{"compound": "substitutional Ag replacing one Si atom at a depth of 5.1 Å beneath the Si-terminated C49-TiSi2(021) surface", "system": "axis setting a < c < b", "method": "r²SCAN+rVV10 on rescaled rev-vdW-DF2 geometries", "remark": "the same calculation in rev-vdW-DF2 missed its lab check on pure metals; the real surface would probably be partly covered by its own adatoms", "E_sub (Ag replacing Si, solid Ag and Si as references) [eV]": 1.41}
{"compound": "single hydrogen atom in place of Si in the top plane of the Mo/Si-terminated tetragonal MoSi2 (110) surface", "system": "H at the side of the vacancy, vacancy formation included", "method": "BEEF-vdW on rescaled rev-vdW-DF2 geometries", "remark": "the same calculation in rev-vdW-DF2 missed its lab check on pure metals", "E_subst(H_Si) relative to ½ H2(g) and Si(s) [eV]": 0.96, "segregation energy ΔE_seg referenced to a like site 4.5 Å beneath the surface (negative values favour this site) [eV]": -1.54}